{"formula": "Zn2SnO4 (P4122) with In on 12.5% of the Zn sites (3.1×10²¹ cm⁻³)", "case": "periodic array of neutral dopants, site beside 4 O, at the undoped r2SCAN lattice, site symmetry 2, no spin-orbit coupling", "xc": "HSE06 on r2SCAN geometries", "remark": "this method missed its lab check; another form is close in energy, and other methods may prefer it", "optical effective mass for E ∥ c (pure host, rigid bands, equal electron count) [m₀]": 0.556, "m*_opt ⊥ c (undoped host, rigid bands, same n) [m₀]": 0.573}
{"formula": "gaseous GaCl2(OMe)", "case": "name: dichloro(methoxo)gallium", "xc": "binary-encounter-Bethe (BEB) theory on G0W0 levels//ωB97X-D3(BJ)", "remark": "not checked against measurements", "total electron-impact ionization cross section Q_ion(100 eV) [Å²]": 13.4, "total electron-impact ionization cross section Q_ion(200 eV) [Å²]": 11.0, "total electron-impact ionization cross section Q_ion(500 eV) [Å²]": 6.74, "total electron-impact ionization cross section Q_ion(1000 eV) [Å²]": 4.20}
{"formula": "Zn_Hf defect near the interface between amorphous HfO2 and the amorphous InGaZn4O7 beneath it", "case": "site in the amorphous HfO2 film, 5.9 Å off interface 1, CN = 6 (O)", "xc": "HISS", "remark": "one site in one model; shallow levels aren't counted; includes a wider rearrangement of the stack", "stable charge state at the a-InGaZn4O7 VBM [e]": 0.00, "charge state of lowest formation energy at the conduction band minimum of amorphous InGaZn4O7 [e]": -2}
{"formula": "rhombohedral BaO3Ti", "case": "silver interstitial", "xc": "DD-RSH-CAM", "shortest Ag–O bond length, q = +3 [Å]": 1.95, "shortest Ag–O bond length, q = +2 [Å]": 2.07, "shortest Ag–O bond length, q = +1 [Å]": 2.11}
{"formula": "a-InZnO (In:Zn = 1:3)", "case": "metal with a share of the trapped electrons at interstitial H (charge -1; with two electrons trapped on metals)", "xc": "HSE06 on r2SCAN geometries", "remark": "such values missed their lab check, which had only other elements; a learned potential made the glass; most sites may ionize in a larger cell; most sites include a lasting rearrangement of the glass; most sites are probably less stable than at charge +1", "¹¹⁵In NMR quadrupolar coupling magnitude abs(C_Q), averaged over 25 In sites [MHz]": 236, "minimum magnitude of the ¹¹⁵In quadrupolar coupling constant C_Q over 25 In sites [MHz]": 126, "unsigned quadrupolar coupling C_Q of the ¹¹⁵In nucleus, greatest value among 25 sites where the species is In [MHz]": 419, "¹¹⁵In C_Q magnitude std. dev. (1σ, 25 In sites) [MHz]": 89, "mean magnitude of the ¹¹⁵In quadrupolar coupling constant C_Q over the 7 sites coordinated by 3 O [MHz]": 334, "mean magnitude of the ¹¹⁵In quadrupolar coupling constant C_Q over the 15 sites coordinated by 4 O [MHz]": 207}
{"formula": "Sr_i in amorphous La2O3", "case": "charge state +2, averaged over cells", "xc": "HSE06 on r2SCAN geometries", "remark": "not checked against measurements; a learned potential made the glass; a saddle is unconfirmed; the glass settles at the lowest site, which raises the barrier", "diffusion barrier for 10 Å of travel starting at the global-minimum site [eV]": 6.67}
{"formula": "SiO2/Si(110)", "case": "O atom (bonded to 2 Si at 1.62 to 1.66 Å with an angle of 136°; 5.9 Å from the defect's centre; 0.2 Å into the amorphous SiO2 from the interface) at interstitial H (charge -1; 0.3 Å into the Si from the interface) in a stack", "xc": "r2SCAN ΔSCF on HSE06 geometries", "remark": "atoms' shifts narrowly missed their lab check; one small model of the interface", "ΔEB(O 1s) referenced to the average line position inside the a-SiO2 layer without the defect [eV]": -1.31}
{"formula": "zinc-blende GaP", "sg": "F-43m", "case": "Br on P's site", "xc": "r2SCAN with HSE06 band edges", "remark": "such peaks were too low in GaN", "PL band maximum ħω_max for radiative capture of a VBM hole in charge state +1 [eV]": 1.46}
{"formula": "La_Ta substitutional defect in amorphous Ta40W35Si25", "case": "arithmetic mean over sites", "xc": "DFT (r2SCAN)", "remark": "not checked against measurements; a learned potential made the glass; only 1 site gave a value; sites were chosen for an easy hop of the host's atom", "dopant–vacancy pair binding energy, adjacent Ta vacancy, positive if attractive [eV]": 1.97}
{"formula": "CF3CHCHC(CF3)O adsorbed on Al/Cu-terminated θ-CuAl2(101)", "xc": "rev-vdW-DF2", "remark": "this method missed its lab check; the surface itself rearranges", "surface binding energy of the adsorbate, Eb (negative if bound) [eV]": -2.24, "ΔEf [H2O(g)/CH4(g)/HF(g)/H2(g) reference] [eV]": 7.36}
{"formula": "HF attack on a Si(OH)3-Ge(GeH3)3 cluster representing SiGe with Si–Ge bond rupture in aqueous medium", "case": "3 extra explicit H2O, [etchant] = 1 M, associative pathway", "xc": "r2SCAN-D4/SMD//B3LYP-D4", "remark": "this method missed its lab check", "free energy of the pre-reaction complex with respect to the isolated reactants at 25 °C [kJ/mol]": 8.2, "ΔG(separated reactants → TS1) for Si-F formation with 2 H transfers at 25 °C [kJ/mol]": 42.8, "free-energy difference at 25 °C (first intermediate, an adduct, minus separated reactants) [kJ/mol]": 39.0, "G(TS2) − G(separated reactants) for the Si–Ge bond-breaking step at 25 °C [kJ/mol]": 37.6, "relative Gibbs energy ΔG of INT2 (bond cleaved, incoming group bound to the central atom, 25 °C, separated reactants as zero) [kJ/mol]": 14.4, "ΔG(separated reactants → H-transfer TS3) at 25 °C [kJ/mol]": 9.0}
{"formula": "orthorhombic (Pca2_1) Hf0.5Zr0.5O2(001) ferroelectric capacitor with Ti-terminated TiN(111) electrodes at zero bias", "case": "8 cation planes thick, ordered alloy, rock-salt TiN strained to fit the film, abrupt single-domain model, polarization counted from cubic fluorite, with Hf in place of all the outermost cations at its top interface, at the bottom electrode", "xc": "LDA on r2SCAN+rVV10 geometries", "remark": "the same calculation in r2SCAN+rVV10 missed its lab check; includes any change in the interface's bonding", "Φn(P away from electrode) − Φn(P toward electrode) [eV]": 0.41}
{"formula": "the gas-phase abstraction Ru(cymene)(chd) + CH3 → Ru(cyclo[CH2CHCHCHCHCH])(cymene) + CH4", "case": "chd: 1,3-cyclohexadiene, cymene: p-cymene", "xc": "transition-state theory with Eckart tunneling on PBE0-D3(BJ)//ωB97X-D3(BJ)", "remark": "not checked against measurements", "log10(k∞/cm³ molecule⁻¹ s⁻¹) at 100 °C": -15.8, "log10(k∞/cm³ molecule⁻¹ s⁻¹) at 200 °C": -15.4, "log10(k∞/cm³ molecule⁻¹ s⁻¹) at 300 °C": -15.1, "log10(k∞/cm³ molecule⁻¹ s⁻¹) at 400 °C": -14.8}
{"formula": "B_i in amorphous Ni60Nb40", "case": "initially placed in the largest voids and relaxed, averaged over sites", "xc": "RPBE on r2SCAN geometries", "remark": "the same calculation in r2SCAN missed its lab check; a learned potential made the glass; single hops understate the barrier to diffusion", "minimum single-hop barrier [eV]": 0.94}
{"formula": "cleavage of the Ge–O bond by H3PO4 in water for the Ge(OH)3-OSiH3 cluster model of oxidized SiGe", "case": "no added explicit waters, c(etchant) = 1 mol dm⁻³, via an associative pathway", "xc": "r2SCAN-D4/SMD//B3LYP-D4", "remark": "this method missed its lab check", "free energy of the pre-reaction complex with respect to the isolated reactants at 25 °C [kJ/mol]": 10.3, "Gibbs free energy of the first transition state (Ge-O bond formation and H transfer) relative to the separated reactants at 25 °C [kJ/mol]": 33.7, "Gibbs free energy change for forming the intermediate adduct from the separated reactants at 25 °C [kJ/mol]": 29.3, "G(TS2) − G(separated reactants) for the Ge–O bond-breaking step at 25 °C [kJ/mol]": 35.8, "ΔG of the product complex vs. separated reactants (25 °C) [kJ/mol]": 14.6}
{"formula": "uncoated RuO2(110) substrate", "case": "ordered monolayer of the sulfonic acid C4H10O3S (R-SO3H → RSO3* + H*, R = butyl, H* on a surface anion)", "xc": "BEEF-vdW on rev-vdW-DF2 geometries", "remark": "not checked against measurements; r2SCAN+rVV10's magnetism here may be an artefact; a small difference, which magnifies errors; at one density or more, not every molecule is bonded to the surface; at one density or more, without spin, though the layer may be magnetic", "incremental reaction energy per added molecule (3.40 → 5.10 nm⁻², negative if exothermic) [eV]": -0.2}
{"formula": "polar o-ZrO2 with 12.5% of the cations replaced by Ti", "case": "coherent with the (001) plane of the polar phase at 0% biaxial strain, in its own most stable orientation, one SQS supercell (Zr28Ti4O64)", "xc": "HSE06 on r2SCAN+rVV10 geometries", "remark": "not checked against measurements", "ΔE relative to the polar Pca2_1 film [meV per formula unit]": 0.0}
{"formula": "Ge4SeS3", "sg": "P-1", "case": "Mg on Ge's site, an ordered alloy, on the 2i site with 3 S neighbours at a mean 2.44 Å", "xc": "r2SCAN+rVV10", "QTAIM charge of the Mg atom with the defect in the 0 charge state [e]": 1.67}
{"formula": "unmodified iridium (111)", "case": "ordered monolayer of the carboxylic acid C12H24O2 (R-COOH → RCOO* + ½ H2, R = undecyl), coverage 5.24 molecules nm⁻², 1 per surface cell", "xc": "rev-vdW-DF2", "n(gauche) for the tail bonds [per cell]": 0, "mean number of adsorbate–substrate bonds [per molecule]": 2, "mean bond length between adsorbate O and surface Ir [Å]": 2.12}
{"formula": "Si2W", "sg": "No. 139", "case": "antimony replacing tungsten, Δμi ≤ 0 and vacancy E_f ≥ 0 as the only bounds on the rich limits, no limits from other compounds", "xc": "DFT (r2SCAN)", "remark": "not checked against measurements; may not be converged with the cell's size", "Sb impurity formation energy in the W-rich limit, referenced to bulk Sb [eV]": 7.59, "Sb impurity formation energy in the Si-rich limit, referenced to bulk Sb [eV]": 6.65}
{"formula": "rutile O2Ti", "sg": "No. 136", "case": "technetium replacing titanium, M_tot = 2 μ_B at q = +1, M_tot = 3 μ_B at q = 0", "xc": "DFT (r2SCAN)", "remark": "depends on the cell's size; the host also self-traps holes; such energies were too low in their lab check", "vertical photoluminescence energy for hole capture at charge 0 [eV]": 0.28, "E_opt (vertical), hole photoionization to the valence band from charge +1 [eV]": 1.71}
{"formula": "zinc-blende SiGe", "sg": "F-43m", "case": "Ag on Si's site, an ordered alloy, charge -2, spin 1/2, about C1 symmetry, nucleus: Ge with 3 Si at 2.36 to 2.40 Å and 1 Ag at 2.46 Å, 3.93 Å from the atom with the most spin", "xc": "DD-PBE0 on HSE06 geometries", "net spin within the atom's Voronoi cell [electrons]": 0.091}
{"formula": "Ge(100)-(2×1), SH + H on every dimer, non-alternating (all SH on the same side of the dimer row)", "case": "reaction S-H* + Ti(NMe2)4 → S-Ti(NMe2)3* + HNMe2 (first ligand exchange), cell cross-section 1.28 nm² parallel to the surface", "xc": "rev-vdW-DF2//r2SCAN+rVV10", "remark": "r2SCAN+rVV10 missed its lab check on barriers; no saddle was found; the barrier from the intact adsorbed state is unknown", "energetic span of the reaction path, desorption included (largest rise from any state to a later one) [eV]": 0.50}
{"formula": "reaction AlH3(N(CH3)3)* → AlH2(N(CH3)3)* + H* on Al-terminated Al3Ta(110) precovered with 3.6 N(CH3)2 per nm²", "case": "1.4 nm² of surface per periodic cell", "xc": "harmonic transition-state theory on optB88-vdW//rev-vdW-DF2", "remark": "the same calculation in rev-vdW-DF2 missed its lab check on clean surfaces' barriers; an adsorbed state may be short-lived; the layer rearranges into a higher form than its reference, and a lower one may exist; only an estimate, as no saddle converged; may be too fast, as any rise to the separated fragments isn't counted", "log₁₀ of the forward rate constant kf (s⁻¹) at 200 °C": 9.6, "log₁₀ of the forward rate constant kf (s⁻¹) at 300 °C": 9.6, "log₁₀ of the forward rate constant kf (s⁻¹) at 400 °C": 9.6}
{"formula": "monoclinic O2Zr", "sg": "No. 14", "case": "defect pair of scandium replacing zirconium and niobium replacing zirconium, charge -1, spin 1/2, about C1 symmetry, nucleus: Nb with 7 O at 1.96 to 2.31 Å, part of the defect and with the most spin", "xc": "PBEsol on HSE06 geometries", "remark": "transition-metal guests' couplings missed their lab check; much of the isotropic part may be the PAW potential's error; the PAW potential put a test molecule's isotropic part far off; the orbital term is left out, and may be large", "⁹³Nb Fermi contact hyperfine coupling a_iso [MHz]": -119}
{"formula": "the aqueous cleavage of the Si-N bond of SiF3-N(SiH3)2 (a cluster model of silicon nitride) by H3PO4", "case": "2 further explicit waters, etchant at 1 mol/L, an alternative to the lowest path found, associative path", "xc": "r2SCAN-D4/SMD//B3LYP-D4", "remark": "this method missed its lab check; ωB97M-V's Si-N barriers are far below those from measured etch rates", "largest free energy barrier at 25 °C measured from the reactants or any preceding minimum [kJ/mol]": 30.2}
{"formula": "cobalt thermal ALD on the Co(0001) surface by alternating Co2(CO)8 and (CH3)2NNH2 pulses", "case": "doses: 10 Pa for 2 s then 100 Pa for 10 s, with 5 s purges", "xc": "a mean-field microkinetic model on rev-vdW-DF2 (worse than guessing on published processes)", "remark": "this model missed its lab check; may miss an oxide, with no Hubbard U; the model has no sink for the precursor's carbon, so any that stays limits growth; saturation is unsure, as dense layers rebuild the surface; unlimited, CVD-like growth from an endless supply of gas, with solid C favoured", "net growth per cycle of cobalt at a deposition temperature of 100 °C [atoms/nm²]": 27, "net growth per cycle of cobalt at a deposition temperature of 200 °C [atoms/nm²]": 10000, "net growth per cycle of cobalt at a deposition temperature of 300 °C [atoms/nm²]": 56000, "net growth per cycle of cobalt at a deposition temperature of 400 °C [atoms/nm²]": 150000}
{"formula": "a-In–Ga–Zn–O with cation ratio In:Ga:Zn = 10:1:1", "case": "O atom (neighbours In at 2.08 Å (which has 5 O), In at 2.09 Å (5 O), In at 2.19 Å (5 O), In at 2.39 Å (6 O)), melt-quench model no. 5, without defects, 1 eV smearing, energy calibration from the experimental ZnO peak position", "xc": "LAK with a full core hole on r2SCAN geometries", "remark": "such values missed their lab check; a learned potential made the glass", "O K-edge absorption threshold (taken at a cross-section of 0.25 Mb) [eV]": 531.70, "normalized first moment of the O K-edge XAS spectrum over 528–548 eV [eV]": 538.25, "energy of the 1st of 3 peaks in the oxygen K-edge X-ray absorption spectrum [eV]": 533.4, "O K-edge XAS peak position (peak 2 of 3) [eV]": 537.7, "energy of the 3rd of 3 peaks in the O K-edge XAS spectrum [eV]": 547.4}
{"formula": "dissociation of adsorbed Rh(hfac)(CO)2 into adsorbed Rh(CF3C(O)CC(CF3)O)(CO)2 and adsorbed H on Rh(211) carrying 5.6 preadsorbed Al atoms per nm²", "case": "1.78 nm² cell, hfac: hexafluoroacetylacetonate", "xc": "harmonic transition-state theory on rev-vdW-DF2", "remark": "this method missed its lab check on clean surfaces' barriers; the barrier may be too low, as DFT didn't follow the whole path; may be too fast, as any rise to the separated fragments isn't counted", "log₁₀ of the surface reaction probability per collision from the gas phase at 300 °C": 0.0}
{"formula": "a-InGaO (In:Ga = 3:1)", "case": "O atom (bonded to 2 In and 1 Ga; 2.73 Å from the defect) at interstitial H (charge -1; as H on metal; nearest metals Ga at 1.7 Å, In at 2.3 Å, Ga at 2.9 Å, Ga at 3.2 Å and In at 3.3 Å)", "xc": "LAK on r2SCAN geometries", "remark": "such values missed their lab check; a learned potential made the glass; usually not the lowest form at this charge", "C_Q (e²qQ/h) of ¹⁷O [MHz]": 4.83}
{"formula": "Ge4Se3S", "sg": "P-1", "case": "Si on S's site, an ordered alloy", "xc": "DD-RSH-CAM", "remark": "may be too deep; a charge may not be stable", "trap level Et − Ev (-1/0) [eV]": 0.59, "trap depth Ec − Et (-1/0) [eV]": 0.82, "trap level Et − Ev (-2/-1) [eV]": 0.61, "trap depth Ec − Et (-2/-1) [eV]": 0.80}
{"formula": "reaction Ru(acac)2(CO)2(g) + 11 CH3CH2OH(g) → Ru(s) + 11 CH3CHO(g) + 6 C2H4(g) + 6 H2O(g)", "case": "acac: acetylacetonate", "xc": "CCSD(T) with measured sublimation enthalpies", "ΔH(298 K) of reaction [eV]": 7.50}